Within r²SCAN, the O-site F dopant in a-Ga2O3 (at the oxygen site whose three bonds to gallium measured 1.86, 1.86 and 1.89 Å before defect formation) (remark: a learned potential made the glass; not checked against measurements; one site in one model; may include the glass's own relaxation) is found to have a transition level ε(+/-) measured down from the CBM of -0.19 eV. Within r²SCAN+rVV10, the reaction O-H* + RuO4 → O-RuO3(OH)* on native copper oxide modeled as Cu2O(100) with 5.6 bridging OH nm⁻² (lateral cell area: 1.43 nm²) (remark: a structure isn't fully relaxed) is found to have a Bader atomic charge of the H atom taking part in the reaction, at the transition state of 0.58 e and a Bader atomic charge of the Ru atom taking part in the reaction, at the transition state of 2.01 e. Within B2GP-PLYP-D3(BJ)//ωB97X-D3(BJ), dissociative electron capture by Mo(OAc)2 in the gas phase giving Mo(OAc) + OAc⁻ (remark: not checked against measurements) is found to have a thermochemical threshold E_th(0 K) of 2.37 eV. Within harmonic transition-state theory on rev-vdW-DF2, the reaction Ta(CH3)2* → Ta(CH3)* + CH3* on Al-terminated Al3Ta(110) (remark: this method missed its lab check on barriers; the saddle has no imaginary mode on a rigid slab) is found to have a base-10 logarithm of the forward reaction rate constant in s⁻¹ at 200 °C of 3.7, a base-10 logarithm of the forward reaction rate constant in s⁻¹ at 300 °C of 5.3, a base-10 logarithm of the forward reaction rate constant in s⁻¹ at 400 °C of 6.3 and a log10 of the reverse rate constant in s⁻¹ at 300 °C, per site at unit coverages of 9.3. a regular Al-O bond near the interface of Al2O3 on Ga-terminated GaAs(001) (1.2 Å into the amorphous Al2O3 from interface 1, the upper cation-terminated (001) face of GaAs against Al2O3, total charge 0, reaction: Al-O + H2O → Al-OH + H-O) was studied in r²SCAN (remark: one path at one site in one model; not checked against measurements), where its E_a (forward) equals 1.03 eV, its reverse activation energy equals 0.09 eV and its energy of the final state relative to the initial state equals 0.94 eV. Within GGA-PBEsol, Ni diffusion within the Σ5 symmetric tilt grain boundary with (310) boundary plane and [001] tilt axis in fcc Cu (remark: the same calculation in r2SCAN missed its lab check) is found to have an E_m of the substitutional Ni–Cu vacancy pair along [001] of 0.78 eV, an E_m of the substitutional Ni–Cu vacancy pair along [1-30] of 0.89 eV, a barrier to nickel migration by an interstitial or interstitialcy mechanism along [001] of 0.46 eV and a barrier to nickel migration by an interstitial or interstitialcy mechanism along [1-30] of 0.91 eV. Within optB88-vdW//rev-vdW-DF2, HI on Cl-precovered Ru(0001) (7.9 Cl/nm²) (simulation cell of 1.02 nm² in the surface plane) (remark: the same calculation in rev-vdW-DF2 missed its lab check on clean surfaces; an adsorbed state may be short-lived) is found to have a binding energy to the surface (negative if bound) of -0.25 eV. Within r²SCAN, an In atom (bonded to 5 O; 3.53 Å from the defect) at an O vacancy holding one H (charge -1; as H on metal; the missing O was bonded to 2 In, 1 Ga and 1 Zn; nearest metals Ga at 1.9 Å, Zn at 1.9 Å, In at 2.1 Å, In at 2.3 Å and In at 3.7 Å) in amorphous In-Ga-Zn oxide (In:Ga:Zn = 3:1:2) (remark: not checked against measurements; a learned potential made the glass; metals trap two of the electrons, and in HSE06 such forms are almost never as stable as charge +1; without the cell's charged background, about 0.2 eV higher per unit of positive charge; with the core hole its sign may differ) is found to have an initial-state chemical shift of the In 1s binding energy from its mean in the defect-free film of 0.29 eV and an initial-state contribution to the In 1s binding energy shift, referenced to the same atom with no defect present of 0.05 eV. Within HSE06+D3(BJ)//r²SCAN+rVV10, Mo_4 cluster on the clean MgO(100) surface (minimum-energy configuration found, non-reacted with the surface) (remark: the same calculation in r2SCAN+rVV10 missed its lab check; the program warned about an electronic state) is found to have an energy gain per atom on clustering of isolated adatoms (positive if clustering is favourable) of 2.02 eV, an energy released per atom on forming the adsorbed cluster from free gas-phase atoms (positive if exothermic) of 2.87 eV and a dissociation energy into adsorbed 2-atom and 2-atom clusters of 2.64 eV. oxygen interstitial close to the amorphous SiO2/amorphous InGaZnO4 interface (2.9 Å into the amorphous InGaZnO4 from interface 2, bonded to 2 O + 1 Zn at charge +2, bonded to 1 In + 1 Si + 2 Zn at charge -2) was studied in HSE06 (remark: one site in one model; its depth differs with its charge), where its integrated spin density in charge state -1 equals 1 Bohr magnetons, its length of the shortest bond formed by the O atom, with Si, charge state -1 equals 1.727 Å, its atomic charge of O in the intrinsic atomic orbital basis, charge state -1 equals -0.76 e and its Hirshfeld spin moment of the O atom carrying the most spin, charge state -1 equals 0.52 Bohr magnetons. Within HSE06 (relaxed in HSE06), oxygen vacancy in amorphous indium–zinc oxide (In:Zn atomic ratio 1:2) (remark: a learned potential made the glass; not checked against measurements) is found to have a std. dev. over samples of the long-range hopping barrier from the deepest site, charge +2 of 0.11 eV. Within optB86b-vdW on r²SCAN geometries, Mn diffusing by the vacancy mechanism in Al2 Cu1 in I4/mcm (replacing aluminum, paired with a vacancy on the Al sublattice, rich limits from elemental solids or vacancy formation energy falling to zero, secondary compounds ignored) (remark: the same calculation in r2SCAN missed its lab check; an upper bound; diffusion in real samples may be far faster) is found to have an E_a for diffusion, equilibrium c_v, Cu-rich of 1.72 eV and an E_a for diffusion, equilibrium c_v, Al-rich of 1.96 eV. Within r²SCAN with semicore states, a Ga atom (bonded to 4 O at 1.80 to 1.88 Å) in amorphous InGaZnO4 of low density (5.24 g/cm³) (defect-free, quenched sample 8) (remark: such values missed their lab check; a learned potential made the glass; the sign means little, as η is near 1) is found to have a C_Q(⁷¹Ga) of 18.4 MHz. Al-doped, O-deficient anatase TiO2 (2 Al_Ti + 1 V_O in 8 f.u.) (lowest arrangement found, (101) film at -2% biaxial strain, space group P-1) was studied in DD-PBE0 on r²SCAN+rVV10 geometries (remark: not checked against measurements; the anatase cell is partly reconstructed; functionals give different space groups; for one orientation of the dopants), where its computed band gap equals 4.44 eV. Within CCSD(T)//ωB97X-D3(BJ), the gas-phase electron-impact dissociative ionization e + GaF2I → GaF2⁺ + I + 2e (remark: not checked against measurements) is found to have a thermochemical threshold E_th(0 K) of 12.18 eV. diffusion of the N vacancy along the Σ13 (31-40) twin boundary in WC-type TaN was studied in RPBE (remark: not checked against measurements), where its activation energy for migration along [0001] equals 3.06 eV, its activation energy for migration along [5-720] equals 4.52 eV, its excess migration barrier over bulk for the easiest direction equals -0.71 eV and its migration barrier in the easiest direction minus the bulk's, plus the segregation energy equals -3.04 eV.